Formula	Space group	Case	Method	Remark	Result
TiZrNb2Si2	I4mm	-	N12	-	E_form -0.84 eV atom⁻¹
hexagonal diamond elemental tin	-	-0.5% biaxial strain in the (0001) plane	WC	-	density of states within about 0.2 eV of the Fermi energy 0.041 states/eV per atom; energy difference ΔE with respect to the unstrained lattice 0.557 meV atom⁻¹; mean in-plane stress (negative in compression) -0.509 GPa
NaLi2BN2	I4/mmm	-	PET-OMAD-S+D3(BJ) (machine-learned potential)	-	mean atomic volume 10.0 A^3/atom
HfPd6Zn	P4/mmm	-	HSE	without LO-TO splitting	highest optical phonon frequency at Γ 203 cm^-1
Li2TiF6	P-31m	-	HSE	-	minimum optical phonon frequency ω_min at the Γ point (imaginary modes negative) 179.5 cm^-1
Ta2HfNbC2	P-1	-	SevenNet-l3i5 (machine-learned potential)	-	isotropic shear modulus μ (Hill approximation) 85.12 GPa; Hill Young's modulus EH 225.7 GPa; max. Γ phonon freq. (computed cell) 673.4 cm^-1; formation energy referenced to the C2/m phases of TaNbC and TaHfC -7.984 meV atom⁻¹; νH 0.326; isotropic aggregate VP 5.156 km s⁻¹
ZrTiRu2N4	Pmmm	-	HSE	doubtful: it includes the strain energy of another functional's geometry	E_form -0.66 eV atom⁻¹
ScZrCu2Ga2	P-6m2	-	GGA-PBEsol	-	density of states within about 0.2 eV of the Fermi energy 0.693 states/eV per atom; isotropic shear modulus μ (Hill approximation) 63.19 GPa; Hill Young's modulus EH 160.0 GPa; C11 221.5 GPa; C12 77.48 GPa; C13 80.76 GPa
K4PtP2S8	P-1	-	B3LYP	without LO-TO splitting	highest optical phonon frequency at Γ 577 cm^-1
TiTaW2Si2	Fmm2	-	GGA-PBEsol	-	minimum optical phonon frequency ω_min at the Γ point (imaginary modes negative) 106.2 cm^-1; electron-phonon coupling strength λ 0.637; conduction-electron mean free path at 300 K 2.781 nm
AuZnGa	P-62m	-	PET-OMat-S (machine-learned potential)	-	mean atomic volume 17.3 A^3/atom
CuGa2AsS2	I-4m2	-	GGA-PBEsol	-	E_form -0.48 eV atom⁻¹
LiSrSb	P4/nmm	-	GGA-PBEsol	doubtful	mean electronic dielectric constant ε∞ 11.62; average lattice thermal conductivity at 300 K 5.913 W/mK; κL perpendicular to c at 300 K 6.544 W/mK; κL along the c axis at 300 K 4.652 W/mK; mean κ_lat of the monoisotopic crystal at T = 300 K 6.082 W/mK; direction-averaged n(0) 3.408
Ta2TiSi3C6	P3m1	+3.6% shear strain between [0001] and [11-20]	DFT-LDA	-	calculated E_gap 0.00 eV
Cd5ZnS5Se	P3m1	-	r²SCAN	without LO-TO splitting	highest optical phonon frequency at Γ 319 cm^-1
Ni7Al	I4/mmm	+0.75% biaxial strain in the (100) plane	EAM (force field)	-	energy difference ΔE with respect to the unstrained lattice 0.618 meV atom⁻¹; mean in-plane stress (negative in compression) 1.178 GPa